DFT results

Pt₃Rh₃Sc₂ [Pmmm] by r2SCAN meta-GGA → mean Bader basin volume V_Bader of Sc 9.1 Å^3, mean Bader basin volume V_Bader of Rh 16.1 Å^3, mean Bader basin volume V_Bader of Pt 18.4 Å^3
In₇Ag₁₂Ba₂ [P-6] by r2SCAN meta-GGA → mean Bader basin volume V_Bader of Ba 27.6 Å^3, mean Bader basin volume V_Bader of Ag 21.4 Å^3, mean Bader basin volume V_Bader of In 22.8 Å^3
Pb3TiO6 [Cmc21] by r2SCAN meta-GGA → mean Bader basin volume V_Bader of Pb 19.2 Å^3, mean Bader basin volume V_Bader of Ti 8.4 Å^3, mean Bader basin volume V_Bader of O 14.8 Å^3
Zn₅Pd₆Sc [Cmmm] by r2SCAN meta-GGA → mean Bader basin volume V_Bader of Sc 9.7 Å^3, mean Bader basin volume V_Bader of Pd 17.5 Å^3, mean Bader basin volume V_Bader of Zn 11.8 Å^3
Ru3Rh5 [Pmm2] by r2SCAN meta-GGA → mean Bader basin volume V_Bader of Ru 13.4 Å^3, mean Bader basin volume V_Bader of Rh 13.8 Å^3
Y₅CsTe₈ [C2/m] by r²SCAN+rVV10 → mean Bader basin volume V_Bader of Cs 43.4 Å^3, mean Bader basin volume V_Bader of Y 16.4 Å^3, mean Bader basin volume V_Bader of Te 48.4 Å^3
RbAlN₄H₈ [P4/n] by r²SCAN+rVV10 → mean Bader basin volume V_Bader of Rb 26.1 Å^3, mean Bader basin volume V_Bader of Al 3.8 Å^3, mean Bader basin volume V_Bader of N 18.5 Å^3, mean Bader basin volume V_Bader of H 3.7 Å^3
GaCuIr₂ [Fm-3m] by r2SCAN meta-GGA → mean Bader basin volume V_Bader of Ir 17.1 Å^3, mean Bader basin volume V_Bader of Cu 9.5 Å^3, mean Bader basin volume V_Bader of Ga 9.6 Å^3